First-principles data

scandium aluminum antimonide (Sc2AlSb3) [P-6m2] by PBEsol -> N(E) within ~0.2 eV of E_F 0.321 states/eV per atom
BaLi2 intermetallic [P6/mmm] by PBE -> N(E) within ~0.2 eV of E_F 0.785 states/eV per atom, average Fermi velocity 4.239 10⁵ m/s
Li2InPb intermetallic [Fm-3m] by r2SCAN (remark: doubtful) -> average Fermi velocity 12.40 10⁵ m/s
VCl2Br2 [Cm], at 3 GPa by vdW-DF2 -> total magnetic moment per atom 0.20 Bohr magnetons per atom
AsF5 [I4/m], -0.5% biaxial strain in the (001) plane by HSE06@PBE -> computed min. direct gap 5.912 eV
DyTaO4 [P2/c], -1% uniaxial strain along [010] by PBEsol (remark: not the ground state) -> total magnetic moment per atom 0.83 Bohr magnetons per atom
strontium cerium copper oxide (SrCeCuO4) [I4mm], at 5 GPa by PBE -> mean atomic volume 12.8 A^3/atom
ordered In0.5Sc0.5N [Cm], on the lattice of InGaN2 by PBEsol -> polycrystalline shear modulus in the Voigt-Reuss-Hill approximation 29.57 GPa, VRH Young's modulus 84.66 GPa
ordered In0.5Ga0.25Al0.25As0.5P0.5 [Pmm2], +3% shear strain between [100] and [010] by PBE+D3(BJ) -> computed min. direct gap 1.014 eV
WTiSe3Te, freestanding sheet, +1.5% biaxial strain in its plane by r2SCAN -> N(E) within ~0.2 eV of E_F 0.451 states/eV per atom
CoCu intermetallic [P-6m2] by PBE -> ΔE_f 0.15 eV/atom
In2CuSn intermetallic [P4/mmm] by PBE -> unit-cell edge length a 3.230 Å, c 8.559 Å, ρ 7.657 g cm⁻³, ⟨d_NN⟩ 2.954 Å
SrPbH4 [P4/nmm] by vdW-DF-C09 (remark: without LO-TO splitting) -> highest phonon wavenumber at q = 0 (without LO–TO splitting) 1201 cm^-1
SiC [P3m1], -1.5% biaxial strain in the (0001) plane by PBE0@PBE -> computed min. direct gap 4.561 eV; vs expt.: unstrained SiC (cubic, F-43m): smallest direct gap = 6.0 eV (300 K)
Mn2Rh3Ni3 [P-4m2] by PBE -> N(E) within ~0.2 eV of E_F 1.319 states/eV per atom, spin polarization near E_F 37.01 %, highest spin moment of any atom 3.104 μB
BaSrNiWO6 [F-43m], -0.8% uniaxial strain along [001] by PET-OMat-S (machine-learned potential) -> strain-induced change in total energy 0.395 meV per atom, uniaxial stress σ (positive in tension) -1.237 GPa
PdPtNi6 [Pmm2] by EAM (force field) -> bulk modulus B 182 GPa
silver cadmium titanium oxide (Ag2CdTiO4) [P-3m1] by PW91 -> N(E) within ~0.2 eV of E_F 0.876 states/eV per atom
NiCu4 intermetallic [R-3m], +2.4% uniaxial strain along [0001] by WC -> N(E) within ~0.2 eV of E_F 0.473 states/eV per atom
Zr4AgCu intermetallic [C2/m], +2.25% uniaxial strain along [010], other dimensions held by LDA -> N(E) within ~0.2 eV of E_F 0.690 states/eV per atom
ordered Ge0.25Si0.75 [P-3m1] by PBE0 -> computed bandgap 1.61 eV
manganese nickel germanide (MnNi2Ge2) [Cmcm], -1% biaxial strain in the (100) plane by LDA (remark: doubtful) -> computed bandgap 0.00 eV
TiPbCSn [Pmm2] by PBEsol -> N(E) within ~0.2 eV of E_F 0.607 states/eV per atom, spin polarization near E_F -13.52 %, highest spin moment of any atom 1.027 μB
iron tantalum oxide (FeTaO4) [I41md] by PBE+U -> unit-cell edge length a 6.692 Å, c 6.136 Å